Simulation summary

compound, space group, system, method, remark, theoretical min. direct gap [eV]
C24H20ClNO2S2, P-1, -, HSE06+D3(BJ), -, 1.314
Ti₃Pt₃GeSi₂, "Imm2, No. 44", -, DFT-LDA, -, 1.010
HgZn₃S₄, "P3m1, No. 156", (0001) plane strained biaxially by -2%, GW (G₀W₀@r2SCAN), -, 1.839
CdHg₃S₄, "R3m, No. 160", uniaxial strain ε = +1.2% along [112̄0], HSE, -, 0.672
NaCaLuF6, P3, -, HSE, -, 9.643
C7H8N4Te, P21, -, DD-RSH-CAM, -, 3.509
C₂N₂O, "Cmce, No. 64", -, r2SCAN+rVV10, -, 5.248
NiPdSi₂O₈, "Imm2, No. 44", -, HSE, doubtful, 1.319
C₅Br₈F₄N₂O, "C2/c, No. 15", -, HSE, -, 3.991
C₁₄H₁₂F₁₂I₂N₂, "P1̄, No. 2", at 6 GPa, HSE06+D3(BJ), -, 5.101
CaCu₂In₂S₅, "P1, No. 1", -, GGA-PBEsol, -, 0.225
CdAs₂, "I4₁22, No. 98", (100) plane strained biaxially by -0.8%, HSEsol, -, 1.468